With r2SCAN+D3(BJ), we obtain for TaW₃S₈ in Pmm2 (under 4 GPa pressure) an a-axis lattice constant of 3.177 Å, a lattice parameter b of 11.77 Å, a unit-cell edge length c of 5.508 Å, a mass density of 7.975 g cm⁻³, a ⟨dNN⟩ of 2.401 Å and a minimum first-shell coordination distance d_min of S of 2.396 Å.
With DFT-PBE, we obtain for an ultrathin sheet of VSnSe₄ an a-axis lattice constant of 3.551 Å, a lattice parameter b of 6.662 Å, a ⟨dNN⟩ of 2.559 Å and a height difference Δz between the highest and lowest atoms of 3.133 Å.
With DFT-PBEsol, we obtain for GaAlPSb in R3m ((101̄0) biaxial strain, ε = +1.5%) an a-axis lattice constant of 4.075 Å, a unit-cell edge length c of 20.43 Å, a mass density of 4.180 g cm⁻³, a ⟨dNN⟩ of 2.450 Å, a minimum first-shell coordination distance d_min of P of 2.384 Å and a maximum first-shell P–neighbour separation r_max of 2.476 Å.
With DFT-PBE, we obtain for CrRe in Pm3̄m (under 16 GPa pressure) an a-axis lattice constant of 2.939 Å, a mass density of 15.58 g cm⁻³, a ⟨dNN⟩ of 2.546 Å and a mean distance d_avg of the 8 nearest atoms from the Cr site of 2.546 Å.
With DFT (LDA), we obtain for InGaN₂ in P3m1 ((0001) biaxial strain, ε = +0.75%) an a-axis lattice constant of 3.349 Å, a unit-cell edge length c of 5.435 Å, a mass density of 6.685 g cm⁻³, a ⟨dNN⟩ of 1.982 Å, a minimum first-shell coordination distance d_min of In of 2.092 Å and a maximum first-shell In–neighbour separation r_max of 2.156 Å.
Calculations on Ge₂SbGaTe₅ in P3m1 ((0001) biaxial strain, ε = -1.5%) with rev-vdW-DF2 yield an a-axis lattice constant of 4.137 Å, a unit-cell edge length c of 16.97 Å, a mass density of 6.437 g cm⁻³, a ⟨dNN⟩ of 2.910 Å, a minimum first-shell coordination distance d_min of Te of 2.765 Å and a maximum first-shell Te–neighbour separation r_max of 3.168 Å.
With DFT-PBE, we obtain for Ge₅Si₃ in P3m1 (under 1 GPa pressure) an a-axis lattice constant of 3.967 Å, a unit-cell edge length c of 13.03 Å, a mass density of 4.184 g cm⁻³, a ⟨dNN⟩ of 2.422 Å, a minimum first-shell coordination distance d_min of Ge of 2.408 Å and a maximum first-shell Ge–neighbour separation r_max of 2.481 Å.
Calculations on TaCrCo₂B₂ in P6̄2m with DFT-PBE yield an a-axis lattice constant of 8.208 Å and a unit-cell edge length c of 3.113 Å.
Calculations on GeSi₄ in R3̄m with DFT-PBEsol yield an a-axis lattice constant of 3.872 Å, a unit-cell edge length c of 47.39 Å, a mass density of 2.994 g cm⁻³ and a ⟨dNN⟩ of 2.359 Å.
With DFT-PBEsol, we obtain for Pb2SbVO6 in Pmm2 (+0.5% uniaxial strain along [010]) an a-axis lattice constant of 4.044 Å, a lattice parameter b of 8.021 Å, a unit-cell edge length c of 4.082 Å, a mass density of 8.567 g cm⁻³, a ⟨dNN⟩ of 2.040 Å and a minimum first-shell coordination distance d_min of O of 1.765 Å.
With DFT-PBEsol, we obtain for NaLiNb₂O₆ in R3 ((0001) biaxial strain, ε = -2%) an a-axis lattice constant of 5.229 Å, a unit-cell edge length c of 13.98 Å, a mass density of 4.691 g cm⁻³, a ⟨dNN⟩ of 1.942 Å, a minimum first-shell coordination distance d_min of Na of 2.238 Å and a maximum first-shell Na–neighbour separation r_max of 2.469 Å.
With DFT-PBEsol, we obtain for HfZr2SiO8 in C2/m (-2% uniaxial strain along [100]) an a-axis lattice constant of 9.050 Å, a lattice parameter b of 6.235 Å, a unit-cell edge length c of 4.780 Å, a mass density of 6.366 g cm⁻³, a ⟨dNN⟩ of 1.910 Å and a minimum first-shell coordination distance d_min of O of 1.818 Å.